{"compound": "Na2O6TiW", "space_group": "R3, No. 146", "method": "MS2", "ΔEf [eV per atom]": -2.4}